First-principles data

| compound | space group | case | functional | remark | result |
|---|---|---|---|---|---|
| the gas-phase dissociative electron attachment e⁻ + Ta(NtBu)H → TaH + NtBu⁻ | - | - | ωB97M-V//ωB97X-D3(BJ) | not checked against measurements; a ground state's spin is unsure; spin-contaminated; lacks the spin-orbit correction | reaction threshold energy from thermochemistry at 0 K 5.69 eV |
| CNH* → NH* + C* on Ru(10-15) | - | - | rev-vdW-DF2 | - | carbon-nitrogen distance in the activated complex (bond being broken) 2.07 angstrom; magnitude of the imaginary vibrational wavenumber at the saddle point, slab kept rigid 421 cm⁻¹; net charge on the adsorbate at the saddle point (Bader partitioning) -1.06 e; zero-point vibrational energy correction to the forward reaction barrier -0.07 eV |
| monoclinic hafnium oxide | - | C_O–C_O pair, charge 0, on the O site with 4 Hf at 2.14 to 2.25 Å and the O site with 3 Hf at 2.04 to 2.14 Å, atom: C with 1 C at 1.39 Å and 3 Hf at 2.16 to 2.39 Å, part of the defect | PBEsol ΔSCF on r²SCAN geometries | such values missed their lab check | C 1s XPS chemical shift vs. interstitial C (q = +4) -8.57 eV |
| Sc-doped monoclinic HfO2 (P21/c) with Sc on 6.25% of cation sites and charge-compensating vacancies on 1.56% of O sites | - | in-plane cell vectors of the polar phase's (001) plane scaled by -3% biaxial strain, own orientation of lowest energy, one special quasi-random Hf30Sc2O63 cell | DFT (PBEsol) | not checked against measurements | mean static dielectric constant at fixed strain 17.0; clamped static out-of-plane κ for the long axis along the film normal and the 2-fold axis in the film plane 15.0; direction-averaged optical permittivity 4.98; smallest eigenvalue of the static ε_r tensor at zero strain change 14.6; intermediate principal static κ at fixed strain 17.7; largest principal low-frequency dielectric constant, clamped (fixed strain) 18.7 |
| an O vacancy with 2 N in place of 2 O beside it near the interface of amorphous Al2O3 on amorphous InGaZnO4 | - | 2.0 Å into the amorphous Al2O3 from interface 1 | HISS | one site in one model; shallow levels aren't counted; includes a wider rearrangement of the stack | thermodynamically stable charge state with E_F at the valence band maximum of amorphous InGaZnO4 4 e; stable charge state with the Fermi level at the conduction band minimum of a-InGaZnO4 1 e |
| Si(100)-(2×1), with one Cl on each dimer atom | - | etch step (*Ge)(*Si)SiCl2 + Cl(g) → (*Si)SiCl3 + *Ge• (Cl• breaking the Si-Ge back bond, from the Si side; once the site has reacted with 1 Cl2; Ge in place of one of the site's Si neighbours), 1.18 nm² cell | transition-state theory on HSE06-D3(BJ)//r²SCAN+rVV10 with a ωB97M-V cluster correction | r2SCAN+rVV10 missed its lab check on barriers; includes the strain of a crowded layer; semilocal DFT tends to lower or remove radicals' barriers | log10 of the rate coefficient in s⁻¹ for crossing the activation barrier from the adsorbed state, 25 °C 11.2; log10 of the rate coefficient in s⁻¹ for crossing the activation barrier from the adsorbed state, 250 °C 11.6 |
| gas-phase reaction Al(CH3CH(CH3)O)(CH3)2 + HOSiH2OSiH2OH → Al(OSiH2OSiH2OH)(CH3)2 + CH3CH(CH3)OH | - | second reactant: a molecular model of a pair of neighbouring silanols; surface modeled: silica | ωB97X-D3(BJ) | - | distance between the Al and O atoms of the reacting bond in the first reactant 1.70 angstrom; Mayer bond index for the Al-O bond that reacts in the first reactant 1.14; Al partial charge in the first reactant (Hirshfeld scheme) 0.61 e; H-O distance (shorter reacting bond in the second reactant) 0.96 Å; H-O Mayer bond order (shorter reacting bond in the second reactant) 0.94; H-O distance (longer reacting bond in the second reactant) 0.97 Å |
| distorted form of the adsorbate-free c-TaN(100) surface | - | surface Ta atom (bonded to 5 N, and to O of the adsorbate; 0.6 Å below the adsorbate-free surface's top heavy atom) beside intact adsorbed H2O2, coverage = 0.65/nm2 | r²SCAN ΔSCF on r²SCAN+rVV10 geometries | its lab check passed, but had no case like this; the thin slab distorts; the surface is metastable, as it has a lower form; the slab is probably too thin, so it may be 0.4 eV off; its calibration, in a metal, may not carry over; at best metastable, as a reacted form is lower | binding energy E_b of the tantalum 4f7/2 level with respect to the Fermi energy after calibration to one experimental line 23.88 eV |
| B-tantalum pentoxide | C2/c, No. 15 | As_O, 8f Wyckoff site, 2 Ta neighbours, mean distance 1.92 Å | r²SCAN with HSE06 band edges | such peaks were too low in GaN; this method missed its lab check on levels | PL band maximum ħω_max for radiative capture of a VBM hole in charge state -1 2.73 eV |
| dehydrated surface of amorphous SiO2 bearing strained, exposed Si centers and 1.4 free OH groups per square nanometer | - | MoO2Cl2 adsorbed on a full inhibitor layer of aniline (bound by aniline → C6H6N* + H*; 1.4 per nm²), less one molecule per cell,, surface cell area 1.45 nm² | optB88-vdW//r²SCAN+rVV10 | not checked against measurements; one patch of a glass that a learned potential made; the slab has a lower form | molecular adsorption energy, E(surface + molecule) − E(surface) − E(molecule) -0.91 eV |
| the reaction SiF* + H* → HF* + Si* on Si-terminated Mo5Si3(110) | - | - | harmonic transition-state theory on r²SCAN+rVV10//rev-vdW-DF2 | the same calculation in rev-vdW-DF2 missed its lab check on barriers | base-10 logarithm of the per-site forward rate constant in s⁻¹ at 200 °C and unit coverages -15.1; base-10 logarithm of the per-site forward rate constant in s⁻¹ at 300 °C and unit coverages -10.1; base-10 logarithm of the per-site forward rate constant in s⁻¹ at 400 °C and unit coverages -6.6; log10 of the reverse rate constant in s⁻¹ at 300 °C, per site at unit coverages 7.4 |
| gaseous CFBrI | - | name: bromofluoroiodomethyl radical | ωB97X-D3(BJ) | - | Hirshfeld ρ_s(Br) 0.14; Hirshfeld ρ_s(I) 0.14 |
| OH⁻-induced splitting of Si(GeH3)F2-GeH3 (SiGe model cluster) at its Si–Ge bond under aqueous conditions | - | 3 additional explicit water molecules, 1 M etchant, associative pathway, not the lowest path found | r²SCAN-D4/SMD//B3LYP-D4 | this method missed its lab check; rough, as a constrained structure stands in for a saddle; ωB97M-V's barriers for Ge and SiGe are far above those from measured etch rates | Gibbs energy of activation at 25 °C taken as the largest increase from the reactants or any preceding minimum 39.5 kJ mol⁻¹ |
| ferroelectric lithium niobate | - | Na_Nb | DFT (r2SCAN) | - | number of unpaired electrons in the +3 charge state 1; number of unpaired electrons in the +2 charge state 0.0; number of unpaired electrons in the +1 charge state 1; number of unpaired electrons in the 0 charge state 0.0; number of unpaired electrons in the -4 charge state 0.0 |
| vacuum-separated ZrO2 (-111) slab containing 6 cation layers and constructed from the monoclinic structure (space group P21/c) | - | bare, doped with 2 N for O and 1 O vacancy per 44 Å² cell, dopants in the outermost cation layer | r²SCAN+rVV10 | not checked against measurements; the k-mesh can miss a band edge | ionisation energy at the face closer to the dopants 5.85 eV; E_vac − E_VBM at the far surface 6.75 eV; electron affinity χ on the dopant side 2.05 eV; electron affinity of the far surface 2.95 eV; calculated bandgap (counting any surface states) 3.8 eV |
| first transition state in the aqueous oxidation of the Si-Si bond of Si(OH)F-Si on an edge of a ten-atom cage cut from silicon and capped with H, as on a (100) face (a cluster model of silicon) by peracetic acid | - | 3 further explicit waters, etchant at 1 mol/L, multistep oxidation; at this point: Si-O forms and H transfer | B3LYP-D4/C-PCM | - | d(Si–Si) for the bond to the leaving group 2.360 angstrom; imaginary frequency (absolute value) 257 cm⁻¹; r(Si–O, forming) 2.213 angstrom; ∠(forming bond, bond to LG) 82 degrees |